DFT results

compound & symmetry & system & functional & result \\
\hline
MnFe$_{3}$Co$_{2}$ & Cmmm & - & DFT-r2SCAN & lattice constant a 4.090 Å; lattice constant b 12.09 Å; lattice constant c 2.835 Å; density 8.062 g/cm³; mean distance to the nearest neighbour 2.447 Å; shortest distance between two atoms 2.429 Å \\
AgInSeTe & R3m & - & DFT-r2SCAN & lattice constant a 4.483 Å; lattice constant c 21.60 Å; density 5.688 g/cm³; mean distance to the nearest neighbour 2.717 Å; shortest distance between two atoms 2.694 Å \\
zirconium diboride & P-3m1 & Mo at the Zr position, 1/18 substitution & DFT-r2SCAN & lattice constant a 3.158 Å; lattice constant c 3.538 Å; mean distance from the doped site to its 12 nearest neighbours 2.520 Å; change in volume per atom -0.958 % \\
ZrIBr$_{2}$ & Amm2 & Te at the Br position (site 1 of 3), 1/16 substitution & r²SCAN+D3(BJ) & lattice constant a 6.356 Å; lattice constant b 12.39 Å; lattice constant c 7.007 Å; mean distance from the doped site to its 2 nearest neighbours 2.771 Å; change in volume per atom 0.182 % \\
Ca$_{2}$Ag$_{5}$Zn$_{5}$ & Pmmm & Sr at the Ca position (next to 10 Ag and 8 Zn), 1/4 substitution & DFT-r2SCAN & lattice constant a 4.466 Å; lattice constant b 5.345 Å; lattice constant c 9.574 Å; mean distance from the doped site to its 18 nearest neighbours 3.442 Å; change in volume per atom 1.397 % \\
Ba$_{2}$UCoO$_{6}$ & Fm-3m & Nb at the U position, 1/4 substitution & DFT-PBEsol & lattice constant a 8.212 Å; mean distance from the doped site to its 6 nearest neighbours 2.003 Å; change in volume per atom -2.055 % \\
Hf$_{4}$AlC$_{2}$Te & P-6m2 & - & DFT-r2SCAN & lattice constant a 3.389 Å; lattice constant c 13.72 Å \\
La$_{6}$CN$_{2}$O$_{3}$ & C2/m & F at the O position (site 1 of 2), 16.7% F doping & DFT-r2SCAN & lattice constant a 16.22 Å; lattice constant b 3.738 Å; lattice constant c 7.431 Å; mean distance from the doped site to its 6 nearest neighbours 2.712 Å; change in volume per atom 0.229 % \\
ZrW$_{4}$O$_{12}$ & I4/mmm & Mo at the W position, 1/8 substitution & DFT-r2SCAN & lattice constant a 7.625 Å; lattice constant c 7.316 Å; mean distance from the doped site to its 6 nearest neighbours 1.960 Å; change in volume per atom -0.061 % \\
TiTa & P4/mmm & - & DFT-r2SCAN & lattice constant a 4.660 Å; lattice constant c 6.470 Å \\
orthorhombic CZGS & - & Co at the Cu position, 12.5% Co doping & DFT-HSE06 & lattice constant a 7.453 Å; lattice constant b 6.555 Å; lattice constant c 6.206 Å; mean distance from the doped site to its 4 nearest neighbours 2.320 Å; change in volume per atom 0.093 % \\
TiMo$_{5}$IrAg & Pmm2 & Au at the Ag position, 1/4 substitution & DFT-r2SCAN & lattice constant a 5.002 Å; lattice constant b 5.018 Å; lattice constant c 4.980 Å; mean distance from the doped site to its 12 nearest neighbours 2.816 Å; change in volume per atom 0.042 % \\
Rb2As2SSe3 & P1 & - & DFT-HSE06 & lattice constant a 6.729 Å; lattice constant b 6.831 Å; lattice constant c 7.046 Å \\
AgAuS$_{2}$ & P-1 & - & DFT-r2SCAN & lattice constant a 3.524 Å; lattice constant b 4.316 Å; lattice constant c 6.502 Å \\
TiTaCr$_{4}$ & F-43m & Mn at the Ti position, 1/4 substitution & DFT-r2SCAN & lattice constant a 6.841 Å; mean distance from the doped site to its 16 nearest neighbours 2.858 Å; change in volume per atom -0.677 % \\
HfTiSi$_{2}$O$_{8}$ & Cm & - & DFT-r2SCAN & lattice constant a 11.35 Å; lattice constant b 3.637 Å; lattice constant c 6.989 Å \\
Ca$_{5}$Ag & P4/mmm & - & DFT-r2SCAN & lattice constant a 3.813 Å; lattice constant c 15.16 Å; density 2.322 g/cm³; mean distance to the nearest neighbour 3.516 Å; shortest distance between two atoms 3.220 Å \\
CuV$_{2}$F$_{12}$ & P-1 & - & r²SCAN+D3(BJ) & lattice constant a 4.880 Å; lattice constant b 5.154 Å; lattice constant c 8.517 Å; density 3.553 g/cm³; mean distance to the nearest neighbour 1.787 Å; mean spacing of the layers 8.219 Å \\
HfSn$_{3}$O$_{8}$ & P2 & F at the O position (site 4 of 4), 1/16 substitution & DFT-r2SCAN & lattice constant a 4.836 Å; lattice constant b 5.790 Å; lattice constant c 5.282 Å; mean distance from the doped site to its 3 nearest neighbours 2.226 Å; change in volume per atom 2.892 % \\
In3GaS4 & P2/m & - & DFT-r2SCAN & lattice constant a 4.780 Å; lattice constant b 3.875 Å; lattice constant c 20.77 Å \\
CrMn$_{2}$Si & Fm-3m & Cd at the Mn position, 1/16 substitution & DFT-r2SCAN & lattice constant a 5.599 Å; mean distance from the doped site to its 8 nearest neighbours 2.556 Å; change in volume per atom 2.747 % \\
CsNiC$_{2}$N$_{2}$Br & I4/mmm & - & DFT-r2SCAN & lattice constant a 7.129 Å; lattice constant c 11.50 Å; density 3.675 g/cm³; mean distance to the nearest neighbour 1.828 Å; mean distance from Ni to its 4 nearest neighbours 1.937 Å \\
YRhZn$_{4}$ & F-43m & La at the Y position, 1/4 substitution & DFT-r2SCAN & lattice constant a 7.234 Å; mean distance from the doped site to its 16 nearest neighbours 3.084 Å; change in volume per atom 2.256 % \\
Cd$_{5}$ZnTe$_{6}$ & R3 & Sb at the Te position (site 3 of 4), 1/12 substitution & DFT-r2SCAN & lattice constant a 7.895 Å; lattice constant c 22.66 Å; mean distance from the doped site to its 4 nearest neighbours 2.769 Å; change in volume per atom -0.278 % \\